1. 4H-SiC (space group P63mc), P on Si's site next to S on C's site, in its lowest form at each charge: DD-r²SCAN (remark: the pair may not be bound; not checked against measurements) transition level above valence band (+3/+2) 1.38 eV, pressure coefficient of the transition level's height above the valence band (+3/+2) 7 meV/GPa, pressure coefficient of the transition level's depth below the conduction band (+3/+2) -4 meV/GPa
2. m-ZrO$_{2}$, Zr-site Ni, net spin 1 μB at charge +1 and 2 μB at charge 0: HISS (remark: the same atoms are lower as another defect; the host itself traps this carrier about as well; this method missed its lab check) transition level above valence band (+1/0) 0.84 eV, transition level below conduction band (+1/0) 5.30 eV
3. c-BN, B-site K: DD-RSH-CAM (remark: not converged with the cell's size) transition level above valence band (+2/+1) 1.40 eV, transition level below conduction band (+2/+1) 5.14 eV, transition level above valence band (+1/0) 2.25 eV, transition level below conduction band (+1/0) 4.29 eV, transition level above valence band (0/-1) 2.66 eV, transition level below conduction band (0/-1) 3.88 eV
4. HfO$_{2}$ (space group No. 29), interstitial P: G₀W₀@r²SCAN + r²SCAN relaxation energies (remark: a lower state may be missing; the guest may have taken a host atom's site; the host's gap may be too narrow; not converged with the cell's size; not checked against measurements) transition level above valence band (-1/-3) 4.30 eV
5. C (space group Fd-3m), Mo on C's site, in its lowest form at each charge: HSE06 transition level above valence band (+1/0) 0.78 eV, pressure coefficient of the transition level's height above the valence band (+1/0) 1 meV/GPa, pressure coefficient of the transition level's depth below the conduction band (+1/0) 4 meV/GPa
6. zircon (ZrSiO$_{4}$), interstitial Ru: HSE06 (remark: a lower state may be missing; less sure for a partly filled d or f shell; a charge may not be stable; the host's gap may be too narrow; this method missed its lab check) transition level above valence band (+2/+1) 4.03 eV, transition level below conduction band (+2/+1) 2.42 eV, transition level above valence band (+1/0) 4.21 eV, transition level below conduction band (+1/0) 2.25 eV
7. zinc-blende CdTe, Cd-site Pb: r²SCAN+rVV10 with HSE06 band edges (remark: spin-orbit coupling matters here, and is left out; a charge may not be stable) transition level above valence band (+2/+1) 0.02 eV, transition level below conduction band (+2/+1) 1.55 eV
8. zinc-blende CdS (space group No. 216), Cd-site Pt: r²SCAN with HSE06 band edges (remark: spin-orbit coupling matters here, and is left out; less sure for a partly filled d or f shell) transition level above valence band (+1/0) 0.95 eV, transition level below conduction band (+1/0) 1.16 eV, transition level above valence band (0/-1) 1.76 eV, transition level below conduction band (0/-1) 0.34 eV
9. Si2N2O (space group Cmc21), N on O's site, net spin 2 μB at charge +1 and 1 μB at charge 0, in a metastable form at charge 0: HISS (remark: this method missed its lab check) transition level above valence band (+1/0) 0.72 eV, transition level below conduction band (+1/0) 6.71 eV
10. ordered In$_{0.5}$Al$_{0.5}$P (space group No. 115), In-site Ir: DD-RSH-CAM (remark: spin-orbit coupling matters here, and is left out; less sure for a partly filled d or f shell) transition level above valence band (+1/0) 0.79 eV, transition level below conduction band (+1/0) 1.59 eV, transition level above valence band (0/-1) 1.40 eV, transition level below conduction band (0/-1) 0.97 eV, transition level above valence band (-1/-2) 2.04 eV, transition level below conduction band (-1/-2) 0.34 eV
11. diamond cubic Si (space group Fd-3m), Pd on Si's site next to interstitial H, in its lowest form at each charge: HSE06 (remark: the spin is unsure) transition level above valence band (0/-1) 0.82 eV, pressure coefficient of the transition level's height above the valence band (0/-1) -8 meV/GPa, pressure coefficient of the transition level's depth below the conduction band (0/-1) -10 meV/GPa
12. Dy$_{2}$O$_{3}$ (space group No. 206), Dy-site Pb, on the 8a site with 6 O neighbours at a mean 2.28 Å: DD-RSH-CAM (remark: spin-orbit coupling matters here, and is left out; a charge may not be stable; the host's gap may be too wide; this method missed its lab check; 4f levels left out) transition level above valence band (-1/-2) 6.41 eV, transition level below conduction band (-1/-2) 0.31 eV, transition level above valence band (-2/-3) 6.53 eV, transition level below conduction band (-2/-3) 0.19 eV
13. ferroelectric TaLiO$_{3}$, Li-site Nb: r²SCAN with HSE06 band edges (remark: less sure for a partly filled d or f shell; a charge may not be stable; the host's gap is unsure) transition level above valence band (+3/+2) 4.21 eV, transition level below conduction band (+3/+2) 1.23 eV, transition level above valence band (+2/+1) 4.31 eV, transition level below conduction band (+2/+1) 1.12 eV, transition level above valence band (+1/0) 4.46 eV, transition level below conduction band (+1/0) 0.98 eV
14. ordered GeSe$_{0.25}$S$_{0.75}$ (space group No. 2), Ge-site Mo, an ordered alloy, on the 2i site with 3 S neighbours at a mean 2.44 Å: HSE06 (remark: less sure for a partly filled d or f shell) transition level above valence band (+1/0) 0.78 eV, transition level below conduction band (+1/0) 0.86 eV
15. sapphire (Al$_{2}$O$_{3}$), Al-site Mg paired with interstitial Cu, in its lowest form at each charge: r²SCAN (remark: not checked against measurements) transition level above valence band (+1/0) 2.59 eV, pressure coefficient of the transition level's height above the valence band (+1/0) -1 meV/GPa, pressure coefficient of the transition level's depth below the conduction band (+1/0) 51 meV/GPa
16. normal spinel Al$_{2}$MgO$_{4}$, Mg-site Ir: r²SCAN with HSE06 band edges (remark: spin-orbit coupling matters here, and is left out; less sure for a partly filled d or f shell; the host's gap may be too narrow) transition level above valence band (+2/+1) 2.20 eV, transition level below conduction band (+2/+1) 4.98 eV, transition level above valence band (+1/0) 3.13 eV, transition level below conduction band (+1/0) 4.05 eV, transition level above valence band (0/-2) 5.65 eV, transition level below conduction band (0/-2) 1.53 eV